Computed values

* V_O with H and F added, near the amorphous HfO₂/amorphous In₃GaZn₂O₈ interface, 0.1 Å into the a-HfO₂ from interface 1: hybrid DFT (HSE06) (remark: one site in one model; shallow levels aren't counted) charge state stable throughout the band gap of amorphous In₃GaZn₂O₈ 2 e
* missing O atom with 2 F atoms added, near the boundary of amorphous Al₂O₃ on amorphous In₃GaZn₂O₈, 0.4 Å into the a-Al₂O₃ from interface 1: DFT (r2SCAN) (remark: one site in one model; shallow levels aren't counted) charge state stable throughout the band gap of amorphous In₃GaZn₂O₈ 0.00 e